1T-hafnium diselenide in P-3m1, (0001) biaxial strain, ε = -3.6% | r2SCAN+D3(BJ) | energy relative to the unstrained cell 32.61 meV/atom | mean in-plane stress, positive in tension -6.121 GPa
ZnSrC<sub>2</sub>O<sub>6</sub> in R-3, (10-10) biaxial strain, ε = +1.5% | WC | energy relative to the unstrained cell 1.844 meV/atom | mean in-plane stress, positive in tension 1.788 GPa
TaKAs<sub>2</sub> in I-42d, (001) biaxial strain, ε = -0.8% | DFT-r2SCAN | energy relative to the unstrained cell 0.445 meV/atom | mean in-plane stress, positive in tension -0.264 GPa
R-niobium pentoxide in C2/m, sheared by +1.8% between the [010] and [001] axes | DFT-PBEsol | energy relative to the unstrained cell 0.721 meV/atom | shear stress 0.924 GPa